Compound & Space group & System & Theory & Mean distance to the nearest neighbour [Å] & Distance between the film's outermost nuclei [Å] & Shortest distance between two atoms [Å] \\
\hline
GePbCSn & R3m & (11-20) surface, 8.1 Å film & PBEsol & 2.295 & 7.356 & 2.101 \\
rock salt ZrN(001) surface & - & 13.7 Å film & PBEsol & 2.223 & 11.49 & 2.130 \\
cubic ZnTe(110) surface & F$\bar{4}$3m & 10.9 Å film & PBE & 2.637 & 9.114 & 2.613 \\
rock salt KF(001) surface & - & 21.2 Å film & PBEsol & 2.637 & 18.55 & 2.617 \\